{"formula": "Ge3 Pu1", "sg": "Pm-3m", "case": "(111) facet, t_film = 9.7 Å", "xc": "DFT-PBEsol", "remark": "not the ground state", "work function [eV]": 3.9}
{"formula": "Cu2SiTe3", "sg": "Fdd2", "case": "(010) surface, 18.7 Å film", "xc": "DFT-r2SCAN", "remark": "doubtful", "work function [eV]": 4.9}
{"formula": "Ag5 Pd4", "sg": "I4/mmm", "case": "(001) facet, t_film = 6.0 Å", "xc": "DFT-r2SCAN", "remark": "doubtful: the k-mesh, or the interpolation on it, may be too coarse", "work function [eV]": 4.6}
{"formula": "Au2 Ca3 Sr4", "sg": "C2/m", "case": "(010) facet, t_film = 4.1 Å", "xc": "DFT-PBEsol", "work function [eV]": 2.5}
{"formula": "Ag3 Sn1", "case": "(0001) slab, ≈7 Å thick, Sn → In substitution at the outermost Sn sites", "xc": "r²SCAN+rVV10", "work function [eV]": 4.5}
{"formula": "Al2 Sc1 Si2", "sg": "P-3m1", "case": "(0001) facet, t_film = 12.3 Å", "xc": "DFT-r2SCAN", "work function [eV]": 4.2}
{"formula": "Ir3 Sc2 Y1", "sg": "P4/mmm", "case": "(101) facet, t_film = 12.3 Å", "xc": "SOGGA", "work function [eV]": 3.5}
{"formula": "MoMn2Al", "case": "(110) film, about 8 Å thick, with In for the outermost Al", "xc": "DFT (LDA)", "work function [eV]": 4.6}
{"formula": "Sb3 Te2", "sg": "R-3m", "case": "(11-20) facet, t_film = 10.5 Å", "xc": "r²SCAN+SOC", "work function [eV]": 4.8}
{"formula": "V2Ni3", "sg": "Cmcm", "case": "(001) surface, 8.2 Å film", "xc": "DFT-r2SCAN", "remark": "doubtful", "work function [eV]": 4.8}
{"formula": "Ti3Cu4Al2", "sg": "P-3m1", "case": "(11-20) surface, 8.5 Å film", "xc": "DFT (LDA)", "work function [eV]": 4.3}
{"formula": "Pd2 S1 Se1 Te2", "case": "Br-for-Se substitution (BrSe) in a sheet, 1 of 4 replaced", "xc": "vdW-DF-cx", "remark": "doubtful", "work function [eV]": 6.0}
{"formula": "Ca1 Sr3 Zn2", "sg": "P4mm", "case": "(110) facet, t_film = 8.1 Å", "xc": "DFT-r2SCAN", "work function [eV]": 2.7}
{"formula": "Cr1 Ga5 Ti6", "sg": "Immm", "case": "(001) facet, t_film = 12.0 Å", "xc": "DFT-HSE06", "work function [eV]": 4.4}
{"formula": "Ba1 Bi1 In3", "case": "(100) slab, around 7 Å in thickness", "xc": "DFT-r2SCAN", "work function [eV]": 3.5}
{"formula": "Ba1 Ni1 Sn2", "sg": "R-3m", "case": "(11-20) facet, t_film = 6.5 Å", "xc": "DFT-PBEsol", "work function [eV]": 3.4}
{"formula": "TaB", "sg": "Cmcm", "case": "(100) surface, 6.5 Å film", "xc": "DFT-r2SCAN", "work function [eV]": 4.3, "experiment": "TaB (Cmcm): work function 2.9 eV"}
{"formula": "In4 Rh1", "sg": "P4/mmm", "case": "(001) facet, t_film = 6.0 Å", "xc": "TASK", "work function [eV]": 3.9}
{"formula": "Sr2InAs2", "sg": "Cmc21", "case": "(100) surface, 4.3 Å film", "xc": "DFT-HSE06", "remark": "doubtful: this k-mesh is coarse for a metal", "work function [eV]": 3.5}
{"formula": "magnesium tetraboride (MgB4)", "sg": "Pnma", "case": "(001) facet, t_film = 11.1 Å", "xc": "DFT-r2SCAN", "work function [eV]": 3.6}
{"formula": "Cu3 La2 Si1", "sg": "P63/mmc", "case": "(10-10) facet, t_film = 4.8 Å", "xc": "vdW-DF-cx", "work function [eV]": 1.7}
{"formula": "UAu2", "sg": "P6/mmm", "case": "(10-10) surface, 12.4 Å film", "xc": "DFT-r2SCAN", "remark": "not the ground state", "work function [eV]": 4.6}
{"formula": "C2 Y3", "case": "(11-20) slab, around 7 Å in thickness", "xc": "rev-vdW-DF2", "work function [eV]": 2.7}
{"formula": "As1 Mg1 Ru1", "sg": "P-62m", "case": "(10-10) facet, t_film = 17.3 Å", "xc": "r²SCAN+SOC", "work function [eV]": 4.2}
{"formula": "Cu4 Mn1 Pd4", "case": "(110) slab, approximately 11 Å thick, indexed in the ordered unit cell, with Au on the outermost Cu sites", "xc": "DFT-r2SCAN", "work function [eV]": 5.0}
{"formula": "BaPtGa", "sg": "P4/nmm", "case": "(100) surface, 11.6 Å film", "xc": "DFT-PBEsol", "work function [eV]": 2.8}
{"formula": "Sr8Ca", "sg": "I4/mmm", "case": "(001) surface, 5.9 Å film", "xc": "HISS", "work function [eV]": 2.4}
{"formula": "Mo9 W1", "sg": "P4/mmm", "case": "(110) facet, t_film = 8.9 Å", "xc": "DFT-HSE06", "work function [eV]": 4.7}
{"formula": "Al2 Cu1 Ru1", "sg": "Fm-3m", "case": "(110) facet, t_film = 8.4 Å", "xc": "DFT-r2SCAN", "work function [eV]": 4.8}
{"formula": "Hf3 Pd2 Ru1", "case": "(110) slab, ≈9 Å thick, Pd → Pt substitution at the outermost Pd sites", "xc": "DFT-r2SCAN", "work function [eV]": 4.0}
{"formula": "Mn2Pt5Zn", "sg": "Pbam", "case": "(100) surface, 8.1 Å film", "xc": "DFT-PBEsol", "work function [eV]": 4.7}
{"formula": "Hf3Zr2CN4", "sg": "I4/mmm", "case": "(110) surface, 9.1 Å film", "xc": "DFT-HSE06", "work function [eV]": 2.0}